monocation [Cr(H$_3$SiO$_4$)(OH)(H$_2$O)$_4$]⁺ in water solution, octahedral, quartet, ligand bound by 1 O, protonated at O ×3; ligand, in any protonation state: silicate; B3LYP-D4/C-PCM with no outer waters; bond length from Cr to the ligand's O: 1.904 Å; bond length from Cr to hydroxide: 1.893 Å; shortest bond length from Cr to water: 2.042 Å; longest bond length from Cr to water: 2.085 Å